Calculated properties

Crystal & Space group & System & Functional & Remark & Result \\
\hline
an adatom of Li on free-standing monolayer h-BN & - & - & r2SCAN+rVV10 & such values missed their lab check & (+1/0) CTL above the VBM 2.64 eV; absolute (+1/0) transition level (vacuum level = 0) -3.40 eV \\
wurtzite BeO & P63mc & N on O's site & HSE06 hybrid DFT & the carriers may be the host's own; a charge may not be stable; the host's gap may be too narrow; not checked against measurements & (+3/+2) CTL above the VBM 0.46 eV; (+3/+2) CTL below the CBM 9.10 eV \\
2H-MoS2 & P63/mmc & Ge on S's site & r2SCAN+rVV10 with HSE06 band edges & - & (−1/−2) CTL above the VBM 1.00 eV; (−1/−2) CTL below the CBM 0.47 eV \\
Ni adsorbed on free-standing single-layer GaSe & - & - & rev-vdW-DF2 & the same atoms are lower as another defect; such values missed their lab check & (−1/−2) CTL above the VBM 2.52 eV; (−1/−2) CTL below the CBM -0.65 eV; absolute (-1/-2) transition level (vacuum level = 0) -3.50 eV \\